At the DFT-HSE06 level, a W-for-Al substitution in AlSb (F-43m) shows a zero-phonon line (ZPL) for electron capture at q = +1 of 0.99 eV.
According to harmonic transition-state theory on optB88-vdW//rev-vdW-DF2, the bond-breaking step that turns adsorbed SiH2I2 into adsorbed SiH2I plus iodine adatom on Co/Si-terminated CoSi(100) (remark: the same calculation in rev-vdW-DF2 missed its lab check on barriers; an adsorbate has partly split; it probably has a faster way to split) has a lg(k_fwd/s⁻¹) at 200 °C of 11.2, a lg(k_fwd/s⁻¹) at 300 °C of 11.4 and a lg(k_fwd/s⁻¹) at 400 °C of 11.5.
At the r²SCAN ΔSCF level, an O atom (bonded to 2 Al at 1.84 to 1.85 Å and 1 W at 2.17 Å; 3.1 Å from the defect's centre; 2.2 Å into the amorphous Al2O3 from the electrode's outer plane) at Al on W's site (in the electrode's outer plane) in a stack of amorphous Al2O3 sandwiched between W(110) electrodes with 6.2 additional O atoms/nm² (remark: atoms' shifts narrowly missed their lab check; one small model of the interface; the stack has a lower, rebuilt form; includes a wider rearrangement of the stack) shows an O 1s BE shift vs. the same atom without the defect of -0.20 eV.
According to ωB97M-V/C-PCM//B3LYP-D4 with no outer waters and a literature proton hydration energy, the aqueous equilibrium [Sr(H2O)9]²⁺ ⇌ [Sr(OH)(H2O)7]⁺ + H2O + H⁺ (remark: the same calculation in ωB97M-V/SMD missed its lab check) has a pKa (25 °C) of 14.5.
According to r²SCAN + Landauer transport, the hcp Ru(0001) / RuAl(110) (CsCl type) junction (bottom-to-top order, commensurate at 10:5 surface unit cells, ≤2.5% strain, close-packed directions aligned) (remark: this method missed its lab check on sharp joins of pure metals; an idealized interface; it has moments that may be an artifact) has a RA of 1.15 fΩ m², an average probability that an electron coming from the lower Ru is reflected of 67.2 %, a R̄ (incident from the upper RuAl) of 59.3 % and a Landauer conductance per unit area of 0.5515 ×10¹⁵ S/m².
According to DFT-r2SCAN, N on O's site in amorphous In-Ga-Zn oxide (In:Ga:Zn = 1:1:2) (charge 0, with N bonded to Ga at 1.89 Å, Ga at 1.94 Å, Zn at 1.97 Å) (remark: a learned potential made the glass) has a Bader charge of that N of -1.16 e.
At the r²SCAN+rVV10 level, (Al, Nb)-codoped t-HfO2 (P42/nmc) with dopants on 6.25% and 6.25% of cation sites, respectively (Hf28Al2Nb2O64 SQS supercell, one configuration, matched to the polar phase's (001) plane at -2% biaxial strain, own lowest-energy orientation) (remark: the tetragonal cell is distorted, and is tetragonal only on average) shows a mean Born dynamical charge of Al of 3.25 e, a mean Born dynamical charge of Hf of 5.16 e, a mean Born dynamical charge of Nb of 6.10 e and a mean Born dynamical charge of O of -2.55 e.
At the RPBE ΔSCF on r²SCAN+rVV10 geometries level, a C atom (in C4H10AlO; bonded to 3 H and Al) of reacted AlMe2(OiPr) (split into C4H10AlO (on Ru) and CH3 (on Ru)) on bare Ru(0001) surface (surface coverage 0.99 nm⁻²) (remark: its lab check passed, but had no case like this; other products may be lower) shows a C 1s BE (vs. E_F, one-point calibration to experiment) of 283.42 eV.
At the DFT-r2SCAN level, a Ga atom (bonded to 4 O; 3.76 Å from the defect) at interstitial H (charge +1; as a hydroxyl; nearest metals Ga at 2.4 Å, In at 2.7 Å, Ga at 2.8 Å, Ga at 3.0 Å and In at 3.2 Å) in In-Ga-O in the amorphous phase (In:Ga at. ratio 2:1) (remark: such values missed their lab check; a learned potential made the glass) shows a C_Q(⁷¹Ga) of 16.9 MHz and an EFG asymmetry parameter η of 0.76.
At the HSE06-D3//r²SCAN+rVV10 level, thiophene adsorbed on 4H-SiC(0001), with one OH on each top Si atom (adsorbed without dissociation, 1.02/nm²) (remark: not checked against measurements; an idealized termination) shows a ΔE_ads (negative means binding) of -0.44 eV.
At the CCSD(T)//ωB97X-D3(BJ) level, the vapor-phase ligand metathesis of BF3 with BCl3 giving BClF2 and BCl2F (remark: not checked against measurements) shows a reaction enthalpy ΔH_r (298 K) of 7.1 kJ mol⁻¹.
According to DFT-r2SCAN, Al- and Ta-codoped o-ZrO2 (Pca2₁), Al at 12.5% and Ta at 12.5% of the cation sublattice (stress-free, one Zr24Al4Ta4O64 SQS, monodomain, 1 = long axis, 3 = polarization direction with fluorite as the nonpolar reference) (remark: not checked against measurements) has a stress-form piezoelectric constant (e33) of -2.15 C/m², a stress-form piezoelectric constant (e31) of -4.00 C/m², a stress-form piezoelectric constant (e32) of -2.41 C/m², a stress-form piezoelectric constant (e15) of -0.65 C/m² and a stress-form piezoelectric constant (e24) of 0.68 C/m².